Simulation summary

According to r²SCAN+U shifted to the HSE06 gap, chromium titanium oxide (Cr2Ti7O17) (P-1) has a refractive index n at 22° from [010] (λ = 589 nm) of 2.41, a RI at 589 nm (36° from the c axis) of 2.47 and a refractive index at 589 nm in a direction 56° from the a axis of 2.58. At the r2SCAN level, the La-Cu-Ga-Al compound LaCu2GaAl (P4/nmm) shows an optical absorption per unit volume of a small spherical particle in water between 400 and 700 nm of 24 μm²/μm³ and an optical absorption per unit volume of a small spherical particle in water between 700 and 1350 nm of 5.3 μm²/μm³. At the HSE06 level, potassium barium osmium oxide (K2BaOsO4) (I-4m2) shows a largest magnitude of the magnetisation integrated over one Os-centred atomic sphere of 0.83 Bohr magnetons and a largest magnitude of the magnetisation integrated over one O-centred atomic sphere of 0.14 Bohr magnetons. According to r²SCAN shifted to the HSE06 gap with spin–orbit coupling, ZrPbSiO5 (C2/c) has a refractive index at 589 nm in a direction 5° from the a axis of 2.05, a refractive index (589 nm, nearly ⊥ ab plane) of 2.08 and a refractive index along the b axis at 589 nm of 2.12.